{"formula": "FeO₅PZn", "sg": "P-1", "case": "neutral Fe_Zn defect, periodic cell with 32 atoms", "xc": "HSE06 hybrid DFT", "calculated gap between filled and empty levels [eV]": 1.693, "net spin moment of the cell [μB]": 4, "largest spin moment on one atom [μB]": 4.100}
{"formula": "Rb2BaCd2Se3S", "sg": "Cm", "xc": "DFT (PBEsol)", "remark": "doubtful: the cell and its end members may not have kept one structure", "energy of mixing from Rb2BaCd2Se4 and Rb2BaCd2S4 in the C2/m structure [meV/atom]": 7.576}
{"formula": "AlGa₄PSb₄", "sg": "R3m", "case": "(11-20) surface, 6.4 Å slab", "xc": "r2SCAN meta-GGA", "ionization energy [eV]": 5.04}
{"formula": "YSi2", "sg": "P6/mmm", "xc": "optB88-vdW", "density of states within about 0.4 eV of the Fermi level [states/eV per atom]": 0.535}
{"formula": "InSSc₂", "sg": "R3m", "case": "(11-20) surface, 7.0 Å slab", "xc": "DFT (PBEsol)", "work function [eV]": 3.03}
{"formula": "HfPd12In3", "sg": "P4/mmm", "case": "Li substituting for Pd (site 2 of 5), 1 in 24", "xc": "r2SCAN meta-GGA", "density of states within about 0.4 eV of the Fermi level [states/eV per atom]": 0.498}
{"formula": "HNSr", "sg": "Cmcm", "xc": "HISS", "electron effective mass [electron masses]": 0.36}
{"formula": "Mg6ZnGa", "sg": "Fmmm", "case": "Sn substituting for Mg (next to 2 Ga, 8 Mg and 2 Zn), 1 in 24", "xc": "optB88-vdW", "remark": "doubtful: it includes the strain energy of another functional's geometry", "substitution energy [eV]": -0.06}
{"formula": "Zr4O", "sg": "R-3", "case": "neutral O vacancy (site 1 of 2), 30-atom cell, Zr-rich", "xc": "r2SCAN meta-GGA", "formation energy [eV]": -0.12}
{"formula": "Ca₄MgSe₅", "sg": "R-3m", "case": "neutral V_Ca defect (site 1 of 2), 30-atom host supercell, chemical potentials taken from the elemental phases", "xc": "DFT (PBEsol)", "formation energy [eV]": 6.64}
{"formula": "InGa4As3Sb2", "sg": "R3m", "xc": "r2SCAN meta-GGA", "lattice constant a [Å]": 4.206, "lattice constant c [Å]": 51.58}
{"formula": "Al₂AsIn₂Sb₃", "sg": "P3m1", "case": "neutral V_Al defect (next to 1 As and 3 Sb), 32-atom host supercell, chemical potentials taken from the elemental phases", "xc": "vdW-DF2", "remark": "doubtful: it includes the strain energy of another functional's geometry", "formation energy [eV]": 1.97}
{"formula": "RbCaCl3", "sg": "R3c", "case": "(11-20) surface, 15.1 Å film", "xc": "HSE06 hybrid DFT", "calculated band gap [eV]": 6.16}
{"formula": "Mo₅N₈V₃", "sg": "P2/m", "case": "neutral Vac_Mo defect (site 1 of 4), periodic cell with 32 atoms", "xc": "rMS-RPBEl", "density of states within about 0.4 eV of the Fermi level [states/eV per atom]": 0.406}
{"formula": "Hf₄PtS₁₀", "sg": "C2/m", "case": "two-dimensional structure, layer number N = 1", "xc": "rVV10", "electron effective mass [electron masses]": 0.72}
{"formula": "TiSn2PtSe8", "sg": "P3m1", "case": "neutral O interstitial, 36-atom cell, from the pure elements", "xc": "HSE06 hybrid DFT", "remark": "doubtful: it includes the strain energy of another functional's geometry", "formation energy [eV]": -0.09}
{"formula": "Co₂Rb₂RhS₄", "sg": "Fmmm", "case": "(110) surface, 4.9 Å slab", "xc": "DFT (PBEsol)", "ionization energy [eV]": 3.16}
{"formula": "CuGdO₂", "sg": "P6₃/mmc", "case": "Ce_Gd defect, sublattice concentration 1/8", "xc": "HSE06 hybrid DFT", "largest spin moment on one atom [μB]": 6.838}
{"formula": "Ag₂Se", "sg": "Pnma", "case": "(010) surface, 4.8 Å slab", "xc": "r2SCAN+D3(BJ)-ATM", "electron affinity [eV]": 3.59}
{"formula": "CuPd₈", "sg": "I4/mmm", "case": "(110) surface, 11.5 Å slab", "xc": "HSE06 hybrid DFT", "work function [eV]": 5.14}
{"formula": "Ni₂Te₃V", "sg": "P2₁/m", "case": "two-dimensional structure, layer number N = 1", "xc": "SOGGA", "density of states within about 0.2 eV of the Fermi level [states/eV per atom]": 0.640}
{"formula": "AcNaPo₂", "sg": "R-3m", "case": "(11-20) surface, 4.8 Å slab", "xc": "DFT (PBEsol)", "surface energy [J/m²]": 0.45}
{"formula": "RhPdZnGa", "sg": "F-43m", "case": "(110) surface, 4.2 Å film", "xc": "DFT (PBEsol)", "work function [eV]": 4.75}
{"formula": "Cu₃Sn", "sg": "I4/mmm", "case": "neutral V_Cu defect (site 1 of 2), periodic cell with 32 atoms", "xc": "DFT (PBEsol)", "density of states within about 0.4 eV of the Fermi level [states/eV per atom]": 0.269}